crystal & space group & case & functional & remark & result \\
\hline
CdTe$_{3}$Zn$_{2}$ & Cc, #9 & start: r²SCAN & GW (G0W0@r2SCAN) & - & calculated bandgap 2.31 eV \\
O$_{2}$PbSr & C2/c, #15 & - & DFT-r2SCAN & - & magnetic moment per atom 0.00 μ_B/atom \\
Al$_{2}$CuO$_{4}$ & I4$_{1}$/amd, #141 & - & r2SCAN+U & - & phonon mean free path at 50% cumulative lattice thermal conductivity at 300 K (BTE, r2SCAN+U) 7.9 nm; Γ$_{4ph}$/Γ$_{total}$ of heat-carrying phonons at 300 K (r2SCAN+U, BTE) 9.0 % \\
zinc-blende BePo & F$\bar{4}$3m, #216 & - & r2SCAN+rVV10 & - & atomic volume 25.1 Å^3/atom \\
C$_{2}$NbTi & R$\bar{3}$m, #166 & - & DFT-r2SCAN & - & lowest principal value of ρ$_{e}$-ph at 300 K from r2SCAN with any correction for spin-orbit interaction 18.05 μΩ·cm \\
B$_{2}$La$_{4}$N$_{5}$ & C2/m, #12 & - & optB86b-vdW & - & E$_{form}$ -1.50 eV per atom \\
In$_{5}$S$_{8}$Zn & F$\bar{4}$3m, #216 & - & r2SCAN+rVV10, from the Fermi surface & - & average plasma frequency ω$_{p}$ 2.95 eV \\
In$_{2}$Li$_{6}$Mg & Pnnm, #58 & - & DFT-r2SCAN & - & atomic volume 18.5 Å^3/atom \\
ordered CdTe$_{0.2}$S$_{0.8}$(211) surface & I$\bar{4}$, #82 & - & r2SCAN+rVV10 & - & E$_{surf}$ 0.67 J/m^2 \\
O$_{6}$TiV$_{2}$ & Cm, #8 & - & DFT-HSE06 & - & phonon MFP at 50% of cumulative κ$_{L}$ at 300 K from the HSE06 Boltzmann transport equation 60.6 nm; 4ph share of the total scattering rate of heat-carrying phonons at 300 K (HSE06 phonon BTE) 6.7 % \\
SmTe & Pm-3m & - & DFT-HSE06 & 4f moments left out; the magnetic order is undecided & magnetic moment per atom 0.36 μ_B/atom \\
Ga2SiS & I-42d & (211) surface & DFT-r2SCAN & - & E$_{surf}$ 0.79 J/m^2 \\
PmZnAsO & P4/nmm & temperature: 300 & Boltzmann equation in PET-OMat, on a structure that the potential relaxed and DFT didn't & - & MLIP-BTE fraction of phonon thermal conductivity arising from intermode tunneling at 300 K 2.80 %; MLIP-BTE ratio of four-phonon to total scattering for heat-conducting modes at T = 300 K 7.2 %; κ-weighted median phonon MFP (MLIP, BTE, 300 K) 13.9 nm; BTE-calculated a-axis lattice thermal conductivity κ$_{L}$ at T = 300 K using a machine learning potential (MLP) 5.68 W m-1 K-1; lattice thermal conductivity κ$_{b}$ at 300 K from BTE calculations with an ML potential 5.68 W m-1 K-1; c-axis lattice thermal conductivity at 300 K from the Boltzmann transport equation with a machine-learned potential 2.28 W m-1 K-1 \\
AuNaPd$_{2}$Si$_{2}$ & Imma, #74 & - & DFT-r2SCAN & - & E$_{form}$ -0.47 eV per atom \\
BaLa$_{2}$O$_{5}$Zn & I4/mcm, #140 & - & DFT-r2SCAN & - & ρ 6.74 g/cm³; E$_{compound}$ − E$_{competing}$ phases -18 meV per atom; energy of cohesion 5.91 eV per atom \\
Sc3Mg4Al & Immm & - & DFT-r2SCAN & - & CIELAB a* − b* -8.5 \\